Formula	Case	Method	Remark	Median lowest-site insertion energy E_ins (5 cells, free-gas reference, negative = bound) [eV]	ZPE-corrected solution energy at the most stable site (relative to the free gas, negative if bound, median of 5 cells) [eV]
low-density a-SiO2	one Ne atom	r²SCAN+rVV10	not checked against measurements; the glass is a bond-switching model	-0.13	-0.13